Computed values

*SiH2N(C(CH3)(NCH3))(CH3) → *Me-amd + *SiH2 on RuSi(110) (CsCl type, Ru/Si-term.), Me-amd: N,N'-dimethylacetamidinate / r2SCAN+rVV10//rev-vdW-DF2 (remark: not checked against measurements) / reaction energy with each species adsorbed separately: 0.34 eV
the reaction CH2CH(CH)O* + O* → CH2CH(C)O* + OH* on Mo(111) / RPBE//rev-vdW-DF2 (remark: not checked against measurements) / reaction energy with each species adsorbed separately: -0.22 eV
clean W(110) surface, reaction C5H13O2Si* + H2O → C5H14O3Si + H* at a full inhibitor layer of trimethoxy(propyl)silane (bound by Si(nPr)(OMe)3 → SiC5H13O2* + CH2O* + ½ H2; 2.0 per nm²), supercell area of 1.48 nm² / rev-vdW-DF2//r2SCAN+rVV10 (remark: r2SCAN+rVV10 missed its lab check on layers' densities and losses; other bonds change too; the reference surface relaxed to a lower form) / reaction energy from the separated reactants to the adsorbed products: -0.32 eV / ΔE_r for non-interacting reactants going to non-interacting products: 0.16 eV / energy of desorption of the volatile product: 0.48 eV
a-Al2O3 with an OH site density of 7.2 sites/nm², reaction O-[C4H12NSi]* + MoO2Br2 → O-MoOBr2(O[C4H12NSi])* at a full inhibitor layer of bis(dimethylamino)dimethylsilane (bound by SiMe2(NMe2)2 + H* → SiC4H12N* + C2H7N; 1.8 per nm²), less one molecule per cell,, supercell area of 1.11 nm² / rev-vdW-DF2//r2SCAN+rVV10 (remark: not checked against measurements; one patch of a glass that a learned potential made; other bonds change too; the slab has a lower form) / reaction energy from the separated reactants to the adsorbed products: -0.81 eV
α-cristobalite SiO2(101) with 4.9 single silanols per nm², reaction O-SiH2(NHtBu)* + H → O-SiH(NHtBu)* + H2 (hydrogen abstraction by a radical; following O-H* + SiH2(NHtBu)2 → O-SiH2(NHtBu)* + tBuNH2; the grafted Si is bonded to one O of the surface), 1.63 nm² cell / HSE06-D3(BJ)//r2SCAN+rVV10 with a CCSD(T) cluster correction (remark: not checked against measurements) / final-state energy with the by-product desorbed, referenced to the isolated reactants: -0.49 eV / ΔE (separated reactants → adsorbed products, before desorption): -0.55 eV / ΔE_des (gaseous product): 0.06 eV
Rh(111) with 1.0×10¹⁴ Br/cm² on its terrace, etch step *RhBr2 + *Br → RhBr3(g) (the Rh is an adatom, and takes Br from the terrace), cell area 0.99 nm² / rev-vdW-DF2//r2SCAN+rVV10 (remark: not checked against measurements; its electronic state is in doubt; r2SCAN+rVV10's magnetism here may be an artefact; the product is barely a minimum) / ΔE_rxn before desorption of the products: 0.30 eV
the reaction CNC(CH3)NC* → CNC(CH2)NC* + H* on Ru(0001) / RPBE//rev-vdW-DF2 (remark: not checked against measurements) / reaction energy with each species adsorbed separately: 0.69 eV
amorphous Si3N4 with 4.3 NH2 and 4.3 NH per nm², reaction MeSO3H → CH3SO3* + H* (MeSO3H = methanesulfonic acid), 1.16 nm² cell / rev-vdW-DF2//r2SCAN+rVV10 (remark: not checked against measurements; its edge-sharing tetrahedra may be unusually reactive; one patch of a glass that a learned potential made; the slab has a lower form) / reaction energy from the separated reactants to the adsorbed products: -1.77 eV
the reaction cyclo[CH(SiCl2)CHCHCHCH]* → cyclo[CH(SiCl)CHCHCHCH]* + Cl* on Si-terminated MnP-type RhSi(011) (axes b < a < c) / RPBE//rev-vdW-DF2 (remark: not checked against measurements) / reaction energy with each species adsorbed separately: -0.07 eV
a-HfO2 with an OH site density of 6.7 sites/nm², reaction Mo(C6H6)2 → Mo(C6H6)* + C6H6, supercell area of 1.19 nm² / r2SCAN+rVV10 (remark: not checked against measurements; a structure isn't fully relaxed; one patch of a glass that a learned potential made) / reaction energy from the separated reactants to the adsorbed products: 0.22 eV / ΔE_r for non-interacting reactants going to non-interacting products: 0.76 eV
silicon-rich amorphous SiN:H network in which H makes up 13% of the atoms (Si52N56H16 cell), reaction Si-N + H2O → Si-OH + H-N of one molecule with one Si-N bond, at a typical 1.71 Å bond making Si–N–Si angles of 105° and 117°, target Si bonded to 4 N, leaving N to 3 Si / r2SCAN+rVV10 (remark: this method missed its lab check on reaction energies; the glass is a bond-switching model; other bonds change too; the attacked bond doesn't fully break) / ΔE_r with respect to the isolated gas molecule and the empty glass host (exothermic if < 0): 0.22 eV
the reaction Mo(OH)* → MoO* + H* on Si-terminated hexagonal MoSi2(10-11) / RPBE//rev-vdW-DF2 (remark: this method puts whole depositions too far uphill) / reaction energy with each species adsorbed separately: 0.03 eV
(2×1)-reconstructed Si(100) surface with each dimer atom capped by a single H, etch step (*Si)2SiH2 → the surface without it + SiH2(g) (SiH2 leaving; once the site has reacted with 1 H2), in-plane cell area of 1.18 nm² / HSE06-D3(BJ)//r2SCAN+rVV10 with a ωB97M-V cluster correction (remark: r2SCAN+rVV10 missed its lab check on desorption) / reaction energy (products separated): 4.80 eV
elementary step MoNCl2* → MoCl2* + N* over Mo/N-terminated β-Mo2N(001) / r2SCAN+rVV10//rev-vdW-DF2 (remark: this method puts whole depositions too far uphill) / reaction energy with each species adsorbed separately: -0.01 eV
the reaction Rh(CH3CH(CH2)CH3)(CO)2* → Rh(CO)2* + CH3CH(CH2)CH3* on Al/Rh-terminated RhAl(110) / rev-vdW-DF2 (remark: this method puts whole depositions too far uphill) / reaction energy with each species adsorbed separately: -0.25 eV
loss of one H atom from adsorbed HN(CH3)2 to the surface, forming N(CH3)2* and H*, on Si-terminated NiSi2(111) / r2SCAN+rVV10//rev-vdW-DF2 (remark: not checked against measurements) / reaction energy with each species adsorbed separately: -0.18 eV